{"compound": "CrAg3Se4", "space_group": "P-43m", "method": "DFT-PBEsol", "density of electronic states g(E) within roughly 0.2 eV on either side of the Fermi level [states/eV per atom]": 0.481, "degree of spin polarisation around EF [%]": 66.00, "G_Hill [GPa]": 7.30, "Young's modulus E in the Hill approximation [GPa]": 19.89, "elastic modulus C11 [GPa]": 40.58, "elastic modulus C12 [GPa]": 16.05}